Calculated properties

With r2SCAN+rVV10, we obtain for ZrO₂, tetragonal, S.G. P42/nmc, 6.25% of cation sites occupied by Ti (clamped to the polar phase's (111) plane at +3% biaxial strain, in its own lowest orientation, one quasi-random Zr30Ti2O64 cell) (remark: the tetragonal cell is distorted, and is tetragonal only on average) a ⟨Z*⟩ of Ti of 5.21 e, a ⟨Z*⟩ of Zr of 5.38 e and a ⟨Z*⟩ of O of -2.69 e.